formula	symmetry	method	real part of the dielectric constant at a wavelength of 633 nm	imaginary part of the dielectric function at 633 nm
Sn₃Rh₄La₂Ge	P-4m2	DFT-r2SCAN	-0.03	13